DFT results

Compound	Space group	Method	Calculated largest gap near EF [eV]	Calculated gap between the highest occupied and lowest unoccupied levels [eV]
Sn3SiO8	R-3	HSE06@PBE	2.584	2.584